Task: estimate the DFT (r2SCAN) result for neutral tin on the aluminum site (4-fold site) in BaAl₂Sn₂ intermetallic (P4/nmm) (30-atom host supercell).
Answer: mean outward shift of the defect site's first shell of neighbours 0.145 Å and largest shift of a host atom 0.157 Å

Task: estimate the DFT (r2SCAN) result for a neutral missing iridium atom (next to 12 Ir) in Ir₇Pt intermetallic (Fm3̄m) (32-atom host supercell).
Answer: mean outward shift of the defect site's first shell of neighbours -0.008 Å and largest shift of a host atom 0.008 Å

Q: What does DFT (r2SCAN) give for a neutral missing tantalum atom (6-fold site) in Ta₆CoC₃S₆ (C2/m) (32-atom host supercell)?
A: The mean outward shift of the defect site's first shell of neighbours is -0.001 Å and the largest shift of a host atom is 0.150 Å.

Q: What does DFT (r2SCAN) give for a neutral missing selenium atom (site 1 of 3) in Pb₈S₅Se₃ (Pmm2) (32-atom host supercell)?
A: The mean outward shift of the defect site's first shell of neighbours is -0.112 Å and the largest shift of a host atom is 0.124 Å.

Q: What does r2SCAN+D3(BJ) give for a neutral S vacancy (site 3 of 4) in ZrTi2SnS8 (P2/m) (24-atom cell)?
A: The mean outward shift of the defect site's first shell of neighbours is -0.061 Å and the largest shift of a host atom is 0.309 Å.

Task: estimate the hybrid DFT (HSE06) result for neutral silicon on the tin site in GeSi₄C₄Sn (I4̄) (40-atom host supercell).
Answer: mean outward shift of the defect site's first shell of neighbours -0.214 Å and largest shift of a host atom 0.215 Å

Q: What does DFT (PBEsol) give for a neutral missing silicon atom in Ag₃SiTe₄ (Pmn2₁) (32-atom host supercell)?
A: The mean outward shift of the defect site's first shell of neighbours is -0.444 Å and the largest shift of a host atom is 0.799 Å.

Q: What does DFT (r2SCAN) give for a neutral Sc-on-Al antisite in ScMnAl (Imma) (36-atom cell)?
A: The mean outward shift of the defect site's first shell of neighbours is 0.050 Å and the largest shift of a host atom is 0.097 Å.

Q: What does DFT (r2SCAN) give for a neutral missing indium atom (site 3 of 4) in In₄Ga₂AsSb₅ (P3m1) (36-atom host supercell)?
A: The mean outward shift of the defect site's first shell of neighbours is -0.478 Å and the largest shift of a host atom is 0.504 Å.

Q: What does DFT (r2SCAN) give for a neutral Sc vacancy in Sc3ZnO (Pm-3m) (40-atom cell)?
A: The mean outward shift of the defect site's first shell of neighbours is 0.052 Å and the largest shift of a host atom is 0.145 Å.

Q: What does DFT (r2SCAN) give for a neutral missing bismuth atom (site 2 of 2) in Cs₃RbAg₂Bi₂ intermetallic (Pm) (32-atom host supercell)?
A: The mean outward shift of the defect site's first shell of neighbours is -0.113 Å and the largest shift of a host atom is 0.763 Å.

Task: estimate the DFT (r2SCAN) result for a neutral missing gallium atom in SrRh₂Ga₂ intermetallic (I4/mmm) (25-atom host supercell).
Answer: mean outward shift of the defect site's first shell of neighbours -0.105 Å and largest shift of a host atom 0.170 Å

Q: What does DFT (r2SCAN) give for a neutral missing tellurium atom (site 6 of 6) in magnesium cadmium mercury telluride MgCd₄HgTe₆ (Cm) (36-atom host supercell)?
A: The mean outward shift of the defect site's first shell of neighbours is -0.205 Å and the largest shift of a host atom is 2.183 Å.

Task: estimate the DFT (PBEsol) result for neutral cobalt on the aluminum site in Co₂CuAl₂ intermetallic (I4/mmm) (25-atom host supercell).
Answer: mean outward shift of the defect site's first shell of neighbours -0.020 Å and largest shift of a host atom 0.076 Å

Q: What does DFT (r2SCAN) give for neutral niobium on the gallium site in niobium gallium carbide Nb₂GaC (R3̄m) (28-atom host supercell)?
A: The mean outward shift of the defect site's first shell of neighbours is -0.082 Å and the largest shift of a host atom is 0.175 Å.

Task: estimate the rVV10 result for neutral hafnium on the zirconium site (site 2 of 2) in hafnium zirconium tantalum selenide HfZr₂TaSe₈ (P2/m) (24-atom host supercell).
Answer: mean outward shift of the defect site's first shell of neighbours -0.017 Å and largest shift of a host atom 0.017 Å

Task: estimate the DFT (r2SCAN) result for neutral magnesium on the nickel site in MgNi₄Al₈ intermetallic (C2/m) (26-atom host supercell).
Answer: mean outward shift of the defect site's first shell of neighbours 0.084 Å and largest shift of a host atom 0.134 Å

Q: What does DFT (r2SCAN) give for a neutral missing molybdenum atom in vanadium ruthenium molybdenum oxide VRuMo₂O₁₀ (P4) (28-atom host supercell)?
A: The mean outward shift of the defect site's first shell of neighbours is 0.133 Å and the largest shift of a host atom is 0.686 Å.

Q: What does DFT (r2SCAN) give for a neutral missing molybdenum atom (site 2 of 2) in strontium calcium molybdenum oxide SrCaMo₂O₈ (I4̄m2) (36-atom host supercell)?
A: The mean outward shift of the defect site's first shell of neighbours is -0.476 Å and the largest shift of a host atom is 0.483 Å.

Q: What does DFT (PBEsol) give for neutral zinc on the cobalt site in cobalt zinc tin oxide CoZnSnO₄ (Imma) (28-atom host supercell)?
A: The mean outward shift of the defect site's first shell of neighbours is 0.019 Å and the largest shift of a host atom is 0.025 Å.

Task: estimate the DFT (r2SCAN) result for a neutral Co vacancy in Sc2Co2Si (C2/m) (35-atom cell).
Answer: mean outward shift of the defect site's first shell of neighbours 0.026 Å and largest shift of a host atom 0.100 Å

Task: estimate the DFT (r2SCAN) result for a neutral As-on-Mg antisite in CsMg2Zn2As3 (P-4m2) (32-atom cell).
Answer: mean outward shift of the defect site's first shell of neighbours 0.050 Å and largest shift of a host atom 0.125 Å

Q: What does DFT (r2SCAN) give for a neutral As vacancy (site 2 of 2) in In2Al2NAs3 (Amm2) (32-atom cell)?
A: The mean outward shift of the defect site's first shell of neighbours is -0.121 Å and the largest shift of a host atom is 0.539 Å.

Q: What does DFT (r2SCAN) give for neutral tellurium on the sulfur site in Cd₄SSeTe₂ (Amm2) (32-atom host supercell)?
A: The mean outward shift of the defect site's first shell of neighbours is 0.221 Å and the largest shift of a host atom is 0.242 Å.

Q: What does DFT (r2SCAN) give for a neutral missing barium atom in BaMgAuAg intermetallic (R3m) (32-atom host supercell)?
A: The mean outward shift of the defect site's first shell of neighbours is -0.014 Å and the largest shift of a host atom is 0.252 Å.

Q: What does DFT (r2SCAN) give for a neutral missing phosphorus atom (site 2 of 3) in GaAlPSb (Pm) (24-atom host supercell)?
A: The mean outward shift of the defect site's first shell of neighbours is -0.159 Å and the largest shift of a host atom is 0.518 Å.

Q: What does DFT (r2SCAN) give for neutral gallium on the silicon site (4-fold site) in barium gallium aluminum silicide Ba₂GaAl₄Si₃ (P4̄m2) (40-atom host supercell)?
A: The mean outward shift of the defect site's first shell of neighbours is 0.037 Å and the largest shift of a host atom is 0.047 Å.

Task: estimate the hybrid DFT (HSE06) result for a neutral missing sulfur atom (next to 4 Cd) in MgCd₄S₂Se₃ (Cm) (30-atom host supercell).
Answer: mean outward shift of the defect site's first shell of neighbours -0.223 Å and largest shift of a host atom 0.649 Å

Q: What does DFT (r2SCAN) give for a neutral missing cadmium atom in CdZn₂Se₂Te (P3m1) (24-atom host supercell)?
A: The mean outward shift of the defect site's first shell of neighbours is -0.223 Å and the largest shift of a host atom is 0.236 Å.

Q: What does DFT (r2SCAN) give for a neutral Rh-on-W antisite in WRh5 (P-62m) (36-atom cell)?
A: The mean outward shift of the defect site's first shell of neighbours is 0.018 Å and the largest shift of a host atom is 0.030 Å.

Q: What does DFT (r2SCAN) give for a neutral O vacancy in Ba7BiSb2O2 (I4/mmm) (24-atom cell)?
A: The mean outward shift of the defect site's first shell of neighbours is 0.090 Å and the largest shift of a host atom is 0.203 Å.

Task: estimate the DFT (r2SCAN) result for a neutral S-on-Te antisite (site 5 of 5) in Cd2Hg4STe5 (P3m1) (36-atom cell).
Answer: mean outward shift of the defect site's first shell of neighbours -0.208 Å and largest shift of a host atom 0.266 Å